First-principles data

Task: estimate the PBEsol result for RuGa (Pm-3m) (at the lattice parameters of RuSi) (remark: doubtful).
Answer: elastic modulus C11 462.9 GPa

Task: estimate the SevenNet-0 (machine-learned potential) result for K3NaW2O6 (P-3).
Answer: elastic modulus C11 62.07 GPa, elastic modulus C12 30.34 GPa, elastic modulus C13 14.39 GPa, elastic modulus C33 28.21 GPa and elastic modulus C44 -10.73 GPa

Q: What does PET-OMat-S+D3(BJ) (machine-learned potential) give for GeSnAs2 (R3m)?
A: The elastic modulus C11 is 67.69 GPa, the elastic modulus C12 is 19.01 GPa, the elastic modulus C13 is 8.06 GPa, the elastic modulus C33 is 30.92 GPa and the elastic modulus C44 is -17.70 GPa.

Task: estimate the PET-OMAD-S (machine-learned potential) result for WSe3 (P4/nmm).
Answer: elastic modulus C11 68.71 GPa, elastic modulus C12 56.43 GPa, elastic modulus C13 11.54 GPa, elastic modulus C33 12.81 GPa and elastic modulus C44 -2.11 GPa